First-principles data

Within r2SCAN+D4, rhombohedral BiAlO₃ (optimized under 2.5 GPa with P1 as input) (remark: doubtful: it includes the strain energy of another functional's geometry) is found to have an enthalpy difference with respect to the R3c structure of -0.020 meV per atom.